Computed values

When Ni incorporated on the Co sublattice in Pd9CoFe2 (P4/mmm, no. 123) (1 in 4) is calculated with r2SCAN+rVV10, the substitution energy E_sub is -0.15 eV.